Computed values

DFT (r2SCAN) predicts that an isolated Rh impurity in MnAuSb (F$\bar{4}$3m) (remark: it replaces Au) has a solution energy at the solubility limit of 0.21 eV and a volume difference relative to the pure host of -8.3 Å³ per solute atom.